First-principles data

formula, case, functional, remark, result
gaseous PH(OiPr), name: hydrido(isopropoxo)phosphorus, ωB97M-V//ωB97X-D3(BJ), not checked against measurements, adiabatic electron affinity (AEA) 0.84 eV
amorphous WO3 with 4.1 × 10¹⁴ OH/cm² (model of W native oxide), "reaction O-H* + Ru(tmm)(CO)3 → O-Ru(CO)3(tmm·H)* (Ru(tmm)(CO)3 = tricarbonyl(trimethylenemethane)ruthenium) at a full inhibitor layer of butylphosphonic acid (bound by BuPO3H2 + OH* → PC4H10O3* + H2O; 1.4 per nm²), less one molecule per cell,, surface cell area 1.46 nm²", HSE06-D3(BJ)//r2SCAN+rVV10, not checked against measurements; one patch of a glass that a learned potential made, energy of the adsorbed products relative to the separated reactants -1.40 eV
a-InGaO (In:Ga = 1:5), "Ga atom (bonded to 4 O; 3.35 Å from the defect) at an O vacancy holding two H (charge 0; as two H on metals; the missing O was bonded to 1 In and 3 Ga; nearest metals Ga at 2.1 Å, Ga at 2.1 Å, In at 2.3 Å, Ga at 2.8 Å and In at 3.5 Å)", r2SCAN, such values missed their lab check; a learned potential made the glass, quadrupole interaction constant C_Q of the ⁷¹Ga nucleus 21.0 MHz; ηQ 0.62
gas-phase reaction [MgMe2]2 → 2 MgMe2, -, ωB97M-V//PBE0-D3(BJ), not checked against measurements, Δ_dissH(298 K) 98.4 kJ mol⁻¹; reaction Gibbs free energy at 298 K and 1 bar 61 kJ mol⁻¹; reaction Gibbs free energy at 500 K and 1 bar 33 kJ mol⁻¹; reaction Gibbs free energy at 700 K and 1 bar 6 kJ mol⁻¹